First-principles data

Within r2SCAN+rVV10, Cd5Te4S [P3m1] is found to have a formation energy with respect to competing phases of 30 meV per atom.
Within the Bethe-Salpeter equation for an X-ray absorption spectrum (on r2SCAN's bands), DyBi₂O₄Br [P4/mmm] is found to have a X-ray absorption cross section at the first maximum of the oxygen K edge from the Bethe–Salpeter equation of 2.13 Mb.
MgAl₂SnN₄ (magnesium aluminum tin nitride) [I-42m] was studied in HSE06 hybrid DFT, where its calculated minimum vertical gap between the valence and conduction bands equals 3.37 eV.
Within r2SCAN+U+rVV10, CuGa₂(SeO₃)₄ [P2₁/c] is found to have a 4-phonon to total scattering rate ratio τ_4ph⁻¹/τ_tot⁻¹ for heat-carrying modes (phonon BTE, r2SCAN+U, 300 K) of 9.0 % and a thermal-conductivity-weighted median phonon mean free path Λ_50 at 300 K (Boltzmann transport, r2SCAN with Hubbard U) of 20.1 nm.
Hf₃SnO₈ (hafnium tin oxide) [Immm] was studied in r2SCAN+rVV10, where its K_0 equals 226 GPa.
chalcopyrite CuGaS₂ [I-42d] (temperature: 600, bands: hse06, carriers: electrons, doping: 19) was studied in AMSET without the carriers' screening of phonons (r2SCAN's bands fitted to HSE06's, with spin-orbit coupling), where its electron mobility at 600 K (AMSET) equals 156 cm² V⁻¹ s⁻¹, its μ_e (AMSET, 600 K, second-best axis) equals 152 cm² V⁻¹ s⁻¹, its relative contribution of polar optical phonons to electron scattering in the pure crystal at 600 K equals 92 %, its Fröhlich scattering rate for electrons in the pristine material at 600 K equals 46.2 per ps, its μ_n from AMSET at 600 K and 10¹⁹ electrons/cm³ equals 101 cm² V⁻¹ s⁻¹ and its electron conductivity σ_n at 600 K (10¹⁹ electrons/cm³, AMSET) equals 162 S/cm.
intermetallic MgZr₃ [Cmcm] was studied in r2SCAN meta-GGA, where its total magnetic moment per atom equals 0.00 μB per atom.
Sc₃Se₃S [I4₁32] was studied in r2SCAN+rVV10, where its V/N equals 21.7 Å3/atom.